DFT results

Calculations on the (112̄0) surface plane of LiKS [P6₃/mmc] (8.3-Å-thick slab) with DFT (PBEsol) yield an electron affinity of 1.8 eV.